First-principles data

| compound | symmetry | case | theory | remark | ²⁷Al Fermi contact coupling A_iso [MHz] | ²⁷Al anisotropic hyperfine constant b (A∥ = a + 2b) [MHz] |
|---|---|---|---|---|---|---|
| wurtzite AlN | P63mc | Hf on Al's site next to Y on Al's site, charge 0, spin 1/2, about C1 symmetry, nucleus: Al with 4 N at 1.87 to 1.89 Å, 3.18 Å from the atom with the most spin | r²SCAN on HSE06 geometries | the isotropic part lacks core polarization | 23.8 | 1.01 |
| α-alumina | R3̄c | substitutional Ca impurity at the Al site adjacent to a substitutional C impurity at the O site, charge 0, spin 1/2, about C1 symmetry, nucleus: Al with 6 O at 1.84 to 2.02 Å, 2.56 Å from the atom with the most spin | PBEsol on HSE06 geometries | this charge is never the stable one; the isotropic part lacks core polarization | 22.9 | 1.50 |